Computed values

Al4As3N (space group Pm-3m) by r2SCAN (remark: doubtful: the cell and its end members may not have kept one structure) -> enthalpy of mixing ΔH_mix from the Fm-3m end members AlN and AlAs 538.3 meV atom⁻¹